Calculated properties

ordered PbSe0.4Te0.6 (C2/m), Li_Pb (next to 6 Se), 1 out of 15; MACE-MPA-0 (machine-learned potential); substitutional energy: -0.49 eV
KNOF2 (Pnma), (100) surface, 10.3 Å film; GGA-PBEsol; E_vac − E_VBM: 6.72 eV
Ga3BN3P(11-20) surface (P3m1), 7.9 Å slab; r2SCAN meta-GGA; theoretical minimum direct energy gap: 1.292 eV
Sr3ScIn12 (P4/mmm), neutral Sr vacancy (site 1 of 2), 32-atom cell; HSE06 hybrid DFT; DOS near EF (about ±0.4 eV): 0.451 states/eV per atom
In6P2As3Sb (P3m1), N_P (site 1 of 2), 1 out of 6; GGA-PBEsol; substitutional energy: 1.49 eV
intermetallic Pt3Ni7(100) surface (C2/m), 12.8 Å slab; GGA-PBEsol; DOS near EF (about ±0.2 eV): 1.571 states/eV per atom; spin polarization near EF: -66.36 %; largest single-site spin moment (m_max): 0.851 μB
L10 TaIr(110) surface, 10.1 Å slab; r2SCAN meta-GGA; DOS near EF (about ±0.2 eV): 1.006 states/eV per atom
ordered Ga0.8Al0.2P0.6Sb0.4 (Cm); r2SCAN meta-GGA; CBM effective mass: 0.24 m_e
intermetallic Sc2RuSn (P4/mmm); GGA-PBEsol; softest optical mode frequency at q = 0 (negative if unstable): 99.77 cm^-1
Ru2GeSi (Fm-3m); HSE06 hybrid DFT; DOS near EF (about ±0.4 eV): 0.120 states/eV per atom
bismuth tin arsenide (Bi2Sn3As6) (Cm), Al_Sn (site 1 of 3), 1 out of 9; PET-OMAD-S (machine-learned potential); substitutional energy: 0.00 eV
LiLuSTe (P3m1); GGA-PBEsol; softest optical mode frequency at q = 0 (negative if unstable): 86.81 cm^-1
Ca2MgNi2 (C2/m), Mn substituting for Mg, 1 in 7; HSE06 hybrid DFT; DOS near EF (about ±0.4 eV): 0.345 states/eV per atom; spin polarization near EF: -1.97 %; total magnetic moment per cell: 4.86 μB; largest single-site spin moment (m_max): 4.192 μB
Zr6AuBi2 (P31m), Sc substituting for Zr (11-fold site), 1 in 18; GGA-PBEsol; substitutional energy: -0.16 eV
alpha-cristobalite GeO2, neutral H_i, O-rich environment, 24 atoms per supercell; MS1 (remark: doubtful: the cell isn't fully relaxed); E_f: 1.76 eV
ZrSn3Te4S4 (P2/m); HSE06+D3(BJ) (remark: doubtful: it includes the strain energy of another functional's geometry); formation energy referenced to the P2/m phases of ZrSn3S8 and ZrSn3Te8: 18.03 meV/atom
NbAu2 (P6/mmm), In substituting for Au, 1 in 18; rMS-RPBEl; DOS near EF (about ±0.4 eV): 0.533 states/eV per atom
intermetallic BaAuCu (P-6m2), Ni_Au, 1 out of 8; HISS (remark: doubtful); DOS near EF (about ±0.4 eV): 0.308 states/eV per atom
Sb2STe2 (Cm), Se_S (3-fold site), 1 out of 6; HSE06+D3(BJ) (remark: doubtful: the cell isn't fully relaxed); substitutional energy: -0.06 eV
manganese nickel selenide (MnNi3Se4) (P-43m), S_Se, 1 out of 16; SevenNet-l3i5 (machine-learned potential); substitutional energy: -0.37 eV
intermetallic V8Pt (I4/mmm); r2SCAN meta-GGA; volume: 13.4 Å^3/atom
Ir2RhAl4 (P2/m); BEEF-vdW; DOS near EF (about ±0.4 eV): 0.406 states/eV per atom; formation energy referenced to the R-3m phases of Ir3Al4 and Rh3Al4: 7.870 meV/atom
Pb2HgO2Cl2(010) surface (C2/m), 7.8 Å slab; r2SCAN meta-GGA; E_vac − E_VBM: 6.07 eV
intermetallic MnRuNiAl(110) surface (F-43m), 4.1 Å slab; GGA-PBEsol; DOS near EF (about ±0.2 eV): 0.899 states/eV per atom; spin polarization near EF: 38.87 %; largest single-site spin moment (m_max): 3.055 μB
AcZnPO(100) surface (P4/nmm), 6.1 Å slab; GGA-PBEsol; surface energy: 1.02 J/m^2
Ba2AuP, (110) film, about 8 Å thick (on the ordered crystal's own axes), with Sb for the outermost P; r2SCAN meta-GGA; E_vac − E_VBM: 3.08 eV
gold bismuth arsenide (AuBi2As) (R3m), Pb_As, 1 out of 7; HSE06 hybrid DFT; DOS near EF (about ±0.4 eV): 0.388 states/eV per atom
intermetallic HfFeRhIn (F-43m), Al_In, 1 out of 8; r2SCAN meta-GGA; lattice parameter along the a axis: 6.294 angstrom; mean distance between the dopant and its 8 nearest neighbours: 2.659 angstrom; relative variation of the volume per atom: -1.098 %
intermetallic Ta2Au (P4/nmm); optPBE-vdW; DOS near EF (about ±0.4 eV): 0.713 states/eV per atom
ordered Cd0.5Zn0.5Te(010) surface (Pmc2_1), 7.7 Å slab; PET-MAD-S 1.6+D3(BJ) (machine-learned potential); surface energy: 0.39 J/m^2
intermetallic Mg2Ag3In(010) surface (Cmmm), 6.9 Å slab; HSE06 hybrid DFT (remark: doubtful: it includes the strain energy of another functional's geometry); surface energy: 0.69 J/m^2
strontium zinc bismuth hydride (SrZnBiH) (P3m1), (11-20)-oriented surface, 13.5 Å slab; r2SCAN meta-GGA; theoretical minimum direct energy gap: 1.508 eV